Simulation summary

| Compound | Symmetry | System | Functional | Remark | Result |
|---|---|---|---|---|---|
| CoSi(100) slab with one Hf atom substituted at the Co site 4.3 Å below its Co/Si-terminated surface | - | - | RPBE on rescaled rev-vdW-DF2 geometries | the same calculation in rev-vdW-DF2 missed its lab check on pure metals; the clean slab may be magnetic | incorporation energy of Hf in place of Co with respect to crystalline Hf and ferromagnetic crystalline Co 2.55 eV |
| hexagonal lanthana | - | defect pair of an Al-for-La substitution and a native O interstitial (Al_La–O_i), lowest-energy configuration for each charge state | DD-r2SCAN | the supercell may bias an open shell's anisotropy; not checked against measurements | biaxial strain coefficient of the formation energy ((001) plane, tensile strain positive) in charge state +1, Fermi energy at the valence-band maximum 217 meV/%; strain derivative of the defect formation energy for uniaxial stress along [100] (tensile strain positive), charge state +1, E_F at the VBM, minimum over defect orientations -37 meV/%; maximum strain derivative of the defect formation energy over orientations, uniaxial tension along [100], charge state +1, Fermi level at the VBM 86 meV/% |
| atomic F adsorbed on Si-terminated tetragonal MoSi2(112) | - | - | optB88-vdW//rev-vdW-DF2 | the same calculation in rev-vdW-DF2 missed its lab check | adsorbate binding energy (negative = attractive) -5.60 eV; reaction energy of formation from gaseous HF and gaseous H2 -1.80 eV |
| ZB indium phosphide | - | Cd-for-In substitution (Cd_In), charge state -1 | HSE06 | - | Cd–P interatomic distance (4 closest P neighbours) 2.56 Å; force constant k of the Cd–P stretch (4 nearest P atoms) 4.2 eV/Å² |
| bare Mo(110) versus amorphous Si3N4 with 4.3 NH2 and 4.3 NH per nm² | - | initial uptake of bis(ethylbenzene)molybdenum after the inhibitor acetic acid (100 Pa; a layer with a one-molecule gap in each cell wherever it stays), precursor at 10 Pa | transition-state theory on optB88-vdW//r2SCAN+rVV10 (no better than guessing on published processes) | r2SCAN+rVV10 missed its lab check on sticking probabilities; first steps on ideal surfaces, not a film's selectivity; one patch of a glass that a learned potential made; the limits are for a further step that takes 1 s or no time; the slab has a lower form; this approach missed its lab check on selectivity; uptake on Si3N4 is rough | lower bound on the orders of magnitude by which uptake is faster on Mo(110) than on Si3N4 at 150 °C 0.0; upper limit of the log10 uptake-rate ratio Mo(110)/Si3N4 at 150 °C 13.7 |
| α-cristobalite SiO2(101) with 4.9 Q³ silanols/nm² | - | Cl atom (in C4H9Cl2HfO; bonded to Hf; one of 2 alike) of the adsorbed product of the step O-HfCl3* + tBuOH → O-HfCl2(OtBu)* + HCl (earlier: HfCl4 binds at O-H and loses Cl as HCl), coverage 0.61 × 10¹⁴ cm⁻² | r2SCAN ΔSCF on r2SCAN+rVV10 geometries | not checked against measurements; the product may have lower forms | Cl 2p3/2 XPS chemical shift referenced to the Cl atom bonded to Hf in the free HfCl4 molecule -1.76 eV; initial-state term of ΔE_B(Cl 2p3/2) relative to Cl attached to Hf in HfCl4 gas -1.15 eV; core-hole screening part of the Cl 2p3/2 CLS relative to Cl bonded to Hf in an isolated HfCl4 molecule -0.61 eV |
| hydrogen-covered Al0.25Ga0.75N(0001) | - | reaction Mg(C5H5)2(g) + H* → MgC5H5* + C5H6(g) (exchange with a surface group; the molecule's C atom bonds to the surface group's H atom, and the rest of the molecule stays on the surface) at a surface Ga atom, θ(H) = 3/4, in-plane cell area 1.04 nm² | ωB97M-V//r2SCAN+rVV10 | not checked against measurements; a higher saddle may lie on the way; a lower path may exist; one random arrangement of the alloy; other bonds change too | overall reaction barrier, maximum energy rise from any state to a subsequent state, including product desorption 1.84 eV |
| dimerized Si0.5Ge0.5(100) (2×1) with one H adsorbed on every dimer atom | - | recoil ejection of SiH from the surface, SiH launched as a whole with 8.318 eV along the outward normal, its Si having 3 bonds to surface Ge and lying 1.47 Å below the outermost atom, 1.22 nm² surface cell, T = 0 K, single trajectory | r2SCAN molecular dynamics | - | potential energy gained by the system at time 86.1 fs 6.24 eV; potential energy gained by the system at time 107.34 fs 6.57 eV; potential energy gained by the system at time 138.43 fs 6.82 eV |
| T-phase (P42/nmc) ZrO2 (101) film with 3 layers of metal ions and vacuum on both sides | - | Miller indices referred to a 3.6 × 3.6 × 5.2 Å cell, 4 H2O adsorbed per 45 Å² surface cell on each side | one-shot HSE06 on r2SCAN+rVV10 orbitals and geometries | the same calculation in r2SCAN+rVV10 missed its lab check | surface energy σ (mean of both faces, relative to the crystal and free H2O at 0 K) -0.18 J m-2; total-energy change on adsorption per H2O added to the pristine slab (negative if stabilizing) -0.947 eV |
| the reaction CNH2* → CNH* + H* on Al-terminated RuAl(100) | - | - | harmonic transition-state theory on optB88-vdW//rev-vdW-DF2 | the same calculation in rev-vdW-DF2 missed its lab check on barriers | log10 of the rate constant of the forward reaction in s⁻¹ at 200 °C 5.7; log10 of the rate constant of the forward reaction in s⁻¹ at 300 °C 7.0; log10 of the rate constant of the forward reaction in s⁻¹ at 400 °C 7.9; lg(k_rev/s⁻¹) at 300 °C, site-normalised, unit coverages 1.2 |
| N2O(ads) → NO(ads) + N(ads) on the Ir(111) surface | - | - | harmonic transition-state theory on optB88-vdW//rev-vdW-DF2 | the same calculation in rev-vdW-DF2 missed its lab check on barriers | log10 of the rate constant of the forward reaction in s⁻¹ at 200 °C 9.2; log10 of the rate constant of the forward reaction in s⁻¹ at 300 °C 9.9; log10 of the rate constant of the forward reaction in s⁻¹ at 400 °C 10.4; lg(k_rev/s⁻¹) at 300 °C, site-normalised, unit coverages -0.6; common logarithm of the reaction probability per molecule striking the surface from the gas at 300 °C -1.3 |
| the gas-phase dissociation SiCl(OSiH3)⁻ → Si(OSiH3) + Cl⁻ | - | - | ωB97M-V//ωB97X-D3(BJ) | not checked against measurements | ΔE_diss(0 K) 1.76 eV |
| B substituting for Si at the coincidence interface of tetragonal WSi2(110) with Si-terminated 3C-SiC(111) | - | optimal segregation site, A = 0.71 nm² per solute, coincidence lattice of 4:9 surface meshes, azimuthal rotation 0.2°, SiC strained by -1.7% and -2.5% | r2SCAN | an idealized interface, with no sites tried inside the SiC | nearest Si neighbour distance from the B solute 2.02 Å; nearest W neighbour distance from the B solute 2.27 Å; B solute charge from Bader analysis -1.29 e; Hirshfeld-partitioned magnetic moment of solute B 0.00 μ_B; Voronoi volume of the B solute 13.7 Å³ |
| As in place of one Sc atom 0.2 Å below the Al/Sc-terminated Al3Sc(111) surface | - | As relaxes off the site | RPBE on rescaled rev-vdW-DF2 geometries | the same calculation in rev-vdW-DF2 missed its lab check on pure metals | E_subst for As replacing Sc, with μ(As) = E(AsH3, gas) − (3/2)E(H2, gas) and μ(Sc) = E(solid Sc) per atom 1.25 eV; seg. energy (ref. like site at depth 4.9 Å, negative favors this site) -1.21 eV |
| C-type yttria | - | Ir-for-Y substitution (Ir_Y), site 8a, first coordination shell 6 × O, average site–O distance 2.28 Å | G0W0 from r2SCAN + r2SCAN relaxation energies | spin-orbit coupling matters here, and is left out; less sure for a partly filled d or f shell; a charge may not be stable; the host's gap may be too narrow; not converged with the cell's size; not checked against measurements | acceptor ionization energy (0/-1) 4.94 eV; (-1/-2) CTL above the VBM 4.95 eV |
| Ru(EtCp)2 adsorbed on bare cubic TaN(100), distorted | - | not dissociated, surface concentration 0.65E14 cm-2 | r2SCAN+rVV10 | this method missed its lab check; the thin slab distorts; the surface is metastable, as it has a lower form | electronic adsorption energy ΔE_ads, exothermic negative -1.18 eV |
| amorphous InGaZnO4 with a low mass density of 4.75 g cm⁻³ | - | O atom (bonded to 1 In, 1 Ga and 1 Zn at 1.83 to 2.05 Å), non-defective cell, melt-quench realization 1 | LAK on r2SCAN geometries | such values missed their lab check; a learned potential made the glass | C_Q(¹⁷O) 3.99 MHz |
| wurtzite GaN | P63mc | B on Ga's site next to Mg on Ga's site, charge -1, C1 symmetry, local vibrational mode: the 2nd highest of 8 | r2SCAN | may lie within the host's longitudinal optical band | vibration angle of the defect's B atom with respect to the c-axis 39 ° |
| boron nitride | F-43m | Na-for-B substitution (Na_B), charge state +1, 3 unpaired electrons, free-carrier scattering neglected, defect concentration 1 × 10²⁰ cm⁻³ | r2SCAN + T-matrix and Boltzmann transport | this method missed its lab check on dopants that give free carriers; the defect's scattering is probably a little low; leaves out scattering by the defect's spin or reorientation | lattice thermal conductivity at room temperature with defect scattering from force-constant changes only 335 W/(m·K) |
| gaseous CF2=C=CF2 | - | name: tetrafluoroallene | ωB97X-D3(BJ) | - | distance between bonded carbon and fluorine atoms 1.318 Å; bond length d_C–C 1.294 Å |
| Si-terminated NiSi2(111) surface with one Si atom at 3.0 Å depth replaced by S | - | - | rev-vdW-DF2 | - | S height above the topmost atoms of the clean surface -3.13 Å; displacement Δr of S from its nominal lattice site 0.09 Å; shortest d(S–Ni) 2.36 Å; shortest d(S–Si) 2.72 Å; q_Bader(S) -0.52 e; largest shift in a host atom's position 0.12 Å |
| amorphous In-Ga-Zn oxide (In:Ga:Zn = 3:2:1) | - | O atom (neighbours Ga at 1.84 Å (which has 4 O), Ga at 1.88 Å (4 O), Zn at 2.02 Å (5 O); H at 2.22 Å; 2.22 Å from the defect) at interstitial H (charge 0; as H on metal; nearest metals Zn at 1.7 Å, Zn at 2.3 Å, Ga at 2.9 Å, Ga at 3.2 Å and Ga at 3.3 Å) | LAK on r2SCAN geometries | a learned potential made the glass; the structure isn't a minimum in HSE06; this form is never the stable one in HSE06 | s contribution to the local spin moment in the PAW sphere 0.006 electrons; p contribution to the atom's net spin in its projector augmented-wave (PAW) sphere 0.097 electrons |
| a-In–Ga–Zn–O with cation ratio In:Ga:Zn = 1:1:4 | - | Zn atom (neighbours O at 1.91, 1.91, 1.93 and 2.13 Å; nearest metal Zn at 2.71 Å), non-defective cell, melt-quench realization 4 | r2SCAN ΔSCF | not checked against measurements; a learned potential made the glass | Zn 2p core-level binding energy shift relative to the Zn average in the defect-free film 0.03 eV |
| reaction Sb(SiH3)3(g) → Sb(SiH3)2(g) + SiH3(g) | - | - | PBE0-D3(BJ)//ωB97X-D3(BJ) | not checked against measurements | bond strength (BDE, 0 K) 2.53 eV |